According to rSCAN, BaCdAsF (P4/nmm) (remark: doubtful: it includes the strain energy of another functional's geometry) has a formation energy from the elements of -2.09 eV atom⁻¹.
At the DFT (LDA) level, Fe4Ni (C2/m) (remark: doubtful: it includes the strain energy of another functional's geometry) shows a formation energy from the elements of 0.04 eV atom⁻¹.
At the PBE+D3(BJ) level, BiS2 (bismuth disulfide) (C2/m) (remark: doubtful: it includes the strain energy of another functional's geometry) shows a formation energy from the elements of -0.43 eV atom⁻¹.
At the optB88-vdW level, Pb2Si3CGe4 (Cm) shows a formation energy from the elements of 0.35 eV atom⁻¹.
At the DFT (PBE) level, Hf2CO (R-3m) (remark: doubtful: it includes the strain energy of another functional's geometry) shows a formation energy from the elements of -1.78 eV atom⁻¹.
At the DFT (PBE) level, In2GaAlSeS5 (P1) shows a formation energy from the elements of -0.63 eV atom⁻¹.
According to PBE+D3(BJ), ZrSnSe2Te2 (Pm) has a formation energy from the elements of -0.63 eV atom⁻¹.
At the PET-OMAD-S (machine-learned potential) level, Sc2AlInN4 (Pmm2) shows a formation energy from the elements of -1.24 eV atom⁻¹.